Calculated properties

We ran harmonic transition-state theory on r²SCAN+rVV10//rev-vdW-DF2 on the reaction H2* → 2 H* on Al-terminated Al3Ti(110) precovered with 17.1 Al per nm² (1.4 nm² cell) (remark: the same calculation in rev-vdW-DF2 missed its lab check on clean surfaces' barriers; DFT didn't follow the whole path) and found that its log10 of the forward rate coefficient in s⁻¹ at 200 °C is -0.2, its log10 of the forward rate coefficient in s⁻¹ at 300 °C is 1.5, its log10 of the forward rate coefficient in s⁻¹ at 400 °C is 2.7, its log₁₀(k_−1/s⁻¹), reverse step, per site with θ = 1 for each reacting adsorbate, T = 300 °C is 4.5 and its log10 of the reactive sticking probability at 300 °C is -9.8.
We ran harmonic transition-state theory on optB88-vdW//rev-vdW-DF2 on the reaction Hf(NH2)Br3* → Hf(NH2)Br2* + Br* on Hf/N-terminated HfN(100) (remark: the same calculation in rev-vdW-DF2 missed its lab check on barriers) and found that its log10 of the forward rate coefficient in s⁻¹ at 200 °C is 3.4, its log10 of the forward rate coefficient in s⁻¹ at 300 °C is 5.1, its log10 of the forward rate coefficient in s⁻¹ at 400 °C is 6.3 and its log₁₀(k_−1/s⁻¹), reverse step, per site with θ = 1 for each reacting adsorbate, T = 300 °C is 10.0.
When the bond-breaking step H2O* → OH* + H* on chlorine-precovered iridium (111), 7.8 Cl nm⁻² (lateral cell area: 1.03 nm²) is calculated with harmonic transition-state theory on RPBE//rev-vdW-DF2 (remark: the layer rearranges into a higher form than its reference, and a lower one may exist; the search may have missed a lower arrangement of the layer), the log10 of the forward rate coefficient in s⁻¹ at 200 °C is -2.6, the log10 of the forward rate coefficient in s⁻¹ at 300 °C is 0.1, the log10 of the forward rate coefficient in s⁻¹ at 400 °C is 2.1, the log₁₀(k_−1/s⁻¹), reverse step, per site with θ = 1 for each reacting adsorbate, T = 300 °C is 9.5 and the log10 of the reactive sticking coefficient at 300 °C, neglecting site blocking by the layer is -15.4.
We ran harmonic transition-state theory on optB88-vdW//rev-vdW-DF2 on CH3CH2CH* → CH3CH2C* + H* on Rh(100) (remark: the same calculation in rev-vdW-DF2 missed its lab check on barriers) and found that its log10 of the forward rate coefficient in s⁻¹ at 200 °C is 12.5, its log10 of the forward rate coefficient in s⁻¹ at 300 °C is 12.6, its log10 of the forward rate coefficient in s⁻¹ at 400 °C is 12.6 and its log₁₀(k_−1/s⁻¹), reverse step, per site with θ = 1 for each reacting adsorbate, T = 300 °C is 5.2.
When the reaction SiH2Cl2* → SiH2Cl* + Cl* on Ni-terminated δ-Ni2Si(100) (axes b < a < c) precovered with 13.4 Si per nm² (1.05 nm² cell) is calculated with harmonic transition-state theory on r²SCAN+rVV10//rev-vdW-DF2 (remark: the same calculation in rev-vdW-DF2 missed its lab check on clean surfaces' barriers; the surface itself rearranges), the log10 of the forward rate coefficient in s⁻¹ at 200 °C is 8.6, the log10 of the forward rate coefficient in s⁻¹ at 300 °C is 9.2, the log10 of the forward rate coefficient in s⁻¹ at 400 °C is 9.6, the log₁₀(k_−1/s⁻¹), reverse step, per site with θ = 1 for each reacting adsorbate, T = 300 °C is -6.6 and the log10 of the reactive sticking probability at 300 °C is -3.1.
When the reaction O2* → 2 O* on Al-terminated NiAl(100) is calculated with harmonic transition-state theory on optB88-vdW//rev-vdW-DF2 (remark: the same calculation in rev-vdW-DF2 missed its lab check on barriers; the path may rise further; it probably has a faster way to split; only an estimate, as no saddle converged), the log10 of the forward rate coefficient in s⁻¹ at 200 °C is 12.2, the log10 of the forward rate coefficient in s⁻¹ at 300 °C is 12.2, the log10 of the forward rate coefficient in s⁻¹ at 400 °C is 12.2, the log₁₀(k_−1/s⁻¹), reverse step, per site with θ = 1 for each reacting adsorbate, T = 300 °C is -28.5 and the log10 of the reactive sticking probability at 300 °C is 0.0.
We ran harmonic transition-state theory on r²SCAN+rVV10//rev-vdW-DF2 on the surface reaction Ti(N(CH3)2)2Cl2* → Ti(N(CH3)2)Cl2* + N(CH3)2* on Ti5Si3(0001) with mixed Si/Ti termination (remark: the same calculation in rev-vdW-DF2 missed its lab check on barriers; run without spin, with rev-vdW-DF2's change with spin added; the program warned about an electronic state; the barrier may be far too high, as the path may not begin at the reactant's lowest pose; it probably has a faster way to split) and found that its log10 of the forward rate coefficient in s⁻¹ at 200 °C is 6.2, its log10 of the forward rate coefficient in s⁻¹ at 300 °C is 7.3, its log10 of the forward rate coefficient in s⁻¹ at 400 °C is 8.1, its log₁₀(k_−1/s⁻¹), reverse step, per site with θ = 1 for each reacting adsorbate, T = 300 °C is -2.1 and its log10 of the reactive sticking probability at 300 °C is 0.0.
When the surface reaction MoO2I2_ads → MoOI2_ads + O_ads on Mo(110) with 7.1 × 10¹⁴ cm⁻² of preadsorbed CH3 (lateral cell area: 1.12 nm²) is calculated with harmonic transition-state theory on rev-vdW-DF2 (remark: this method missed its lab check on clean surfaces' barriers; the saddle has no imaginary mode on a rigid slab; may be too fast, as any rise to the separated fragments isn't counted), the log10 of the forward rate coefficient in s⁻¹ at 200 °C is 6.3, the log10 of the forward rate coefficient in s⁻¹ at 300 °C is 7.5, the log10 of the forward rate coefficient in s⁻¹ at 400 °C is 8.3 and the log10 of the reactive sticking coefficient at 300 °C, neglecting site blocking by the layer is 0.0.